Computed values

The band of the Si-H stretch of SiH bonded to three Si (one mode per cell) at the reacting site after the step GeH4(g) → GeH3* + H* (at an adatom and the nearest rest atom (bare Si and bare Si)) on clean Si(111)-2×2 with adatoms (1.5 nm² per periodic cell) was studied in r2SCAN+rVV10 (remark: the product may have lower forms), where its mean length of the stretching bonds equals 1.494 Å and its Cartesian force constant between the bond's two atoms (along the bond) equals 15.9 eV/Å². The band of the Ge-H stretch of GeH bonded to three Ge (2 modes per cell) at the reacting site before the step Si2H6(g) → Si2H5* + H* (at two bonded surface atoms (bare Ge and bare Ge)) on otherwise hydrogen-covered germanium (110) face (1.4 nm² per periodic cell) was studied in rev-vdW-DF2, where its mean length of the stretching bonds equals 1.563 Å. The band of the Si-O stretch of OH bonded to Si (mixed with the motion of the slab's own bonds; the lower in wavenumber of 2 such; one mode per cell) at the reacting site before the step O-H* + Si2Cl6 → O-Si(SiCl3)Cl2* + HCl (SiCl3 = trichlorosilyl) on amorphous SiO2 surface carrying 4.1 × 10¹⁴ OH/cm² (1.5 nm² per periodic cell) was studied in rev-vdW-DF2 (remark: one small patch, and a learned potential made the glass), where its mean length of the stretching bonds equals 1.649 Å. The band of the O-H stretch of OH bonded to two Hf (one mode per cell) at the reacting site before the step O-H* + O-HfCl3* → (O)2HfCl2* + HCl (earlier: HfCl4 binds at O-H and loses Cl as HCl) on hydroxylated monoclinic HfO2(-111), with 2.3 terminal OH and 2.3 bridging OH per nm² (1.3 nm² cell) was studied in GGA-PBEsol, where its mean length of the stretching bonds equals 0.974 Å. Within rev-vdW-DF2, the band of the O-H stretch of OH bonded to two Al (the higher in wavenumber of 2 such; 2 modes per cell) at the reacting site before the step O-H* + O-HfCl3* → (O)2HfCl2* + HCl (earlier: HfCl4 binds at O-H and loses Cl as HCl) on hydroxylated alpha-Al2O3 (0001) carrying 15.3 × 10¹⁴ bridging OH/cm² (1.4 nm² per periodic cell) is found to have a mean length of the stretching bonds of 0.969 Å. Within r2SCAN+rVV10, the band of the symmetric Mo-Cl stretch of Cl bonded to Mo (one mode per cell) at the reacting site before the step N-MoCl4* + NH3 → N-MoCl3(NH2)* + HCl (earlier: MoCl5 binds at N-H and loses Cl as HCl; one surface proton had also moved) on β-Si3N4(0001) with 6.0 NH2/nm² and 6.0 NH/nm² (1.5 nm² per periodic cell) is found to have a mean length of the stretching bonds of 2.351 Å and a Cartesian force constant between the bond's two atoms (along the bond) of 9.0 eV/Å². The band of the O-H stretch of OH bonded to Hf and In (one mode per cell) at the reacting site after the step O-H* + HfCl4 → O-HfCl3* + HCl on hydroxylated bixbyite In2O3(111), with 3.4 bridging OH per nm² (1.8 nm² cell) was studied in r2SCAN+rVV10 (remark: the product may have lower forms), where its mean length of the stretching bonds equals 0.965 Å and its Cartesian force constant between the bond's two atoms (along the bond) equals 48.4 eV/Å². The band of the N-H stretch of weakly hydrogen-bonded NH bonded to three Al (6 modes per cell) on AlN(10-10) slab with a single H adsorbed on every top-layer N and a single OH on every top-layer Al (0.9 nm² per periodic cell) was studied in rev-vdW-DF2, where its mean length of the stretching bonds equals 1.039 Å. The band of the C-H stretch of CH bonded to two C and Ru (the lower in wavenumber of 2 such; 2 modes per cell) at the reacting site after the step aniline → NHPh* + H* (aniline dissociates at a bond to H) on bare Ru(0001) (1.0 nm² cell) was studied in GGA-PBEsol (remark: the product may have lower forms), where its mean length of the stretching bonds equals 1.106 Å. The band of the Ga-O stretch of OH bonded to Ga (the 3rd highest in wavenumber of 3 such; 2 modes per cell) on hydroxylated β-Ga2O3(010) surface with 5.8 terminal and 5.8 bridging OH groups per nm² (1.4 nm² per periodic cell) was studied in r2SCAN+rVV10, where its mean length of the stretching bonds equals 1.900 Å. Within r2SCAN+rVV10, the band of the Ge-H stretch of GeH3 bonded to Si (one mode per cell) at the reacting site after the step GeH4(g) → GeH3* + H* (at the two atoms of one dimer (bare Si and bare Si)) on clean Si0.75Ge0.25(001)-2×1 (2.4 nm² per periodic cell) (remark: the product may have lower forms) is found to have a mean length of the stretching bonds of 1.529 Å and a Cartesian force constant between the bond's two atoms (along the bond) of 15.7 eV/Å².